At the DFT-HSE06 level, a LaAg3Zn2(10-10) slab (P63/mmc, no. 194) (film 7.9 angstroms in thickness) (remark: doubtful: the cells may differ in a second way, such as a distortion that only some of them made, so their differences needn't come from the stated change) shows a density of states within about 0.2 eV of the Fermi level of 0.370 states/eV per atom.
According to WC, a L10 PtHg(110) slab (film 4.2 angstroms in thickness) (remark: doubtful) has a density of states within about 0.2 eV of the Fermi level of 0.512 states/eV per atom.
According to DFT (LDA), a 2D form of HfZrS2Te2 (C2/m, no. 12) (2-layer-thick film) has a density of states within about 0.2 eV of the Fermi level of 0.147 states/eV per atom.
According to HISS, the (10-10) surface of Cu2Sb3 (R-3c) (8.1 Å film) has a density of states within about 0.2 eV of the Fermi level of 0.323 states/eV per atom.